Simulation summary

At the r2SCAN + spin-orbit coupling level, orthorhombic AgTiF5 (Immm) shows a undoped Seebeck coefficient with scattering by density of states (900 K) of -395 μV/K.
At the HSE06 + spin-orbit coupling level, hexagonal WS2 (P-6m2) shows a undoped conductivity over relaxation time (a, 900 K) of 0.00055 ×10¹⁸ per Ω m s.
According to r2SCAN meta-GGA, cubic NaPb2IO6 (Fm-3m) (remark: has imaginary modes; without LO-TO splitting) has a highest zone-center phonon of 759 cm⁻¹.
At the r2SCAN meta-GGA level, the XPS Te 3d signal of orthorhombic TlAgTeO3 (Iba2) (reference: NiTe2, in space group 164) shows a binding energy from the valence band top of 574.64 eV, a binding energy shift of 2.02 eV, an initial state part of the shift of 0.17 eV and a screening part of the shift of 1.84 eV.